{"formula": "tetragonal YTaN2F2", "sg": "P-4m2, #115", "xc": "PBE", "wavenumber of the lowest-lying optical phonon at the Brillouin zone centre (negative if imaginary) [cm-1]": 45.03}
{"formula": "trigonal NiAl2", "sg": "P-3m1, #164", "case": "+0.5% biaxial strain parallel to (0001)", "xc": "MEAM (force field)", "wavenumber of the lowest-lying optical phonon at the Brillouin zone centre (negative if imaginary) [cm-1]": 207.8}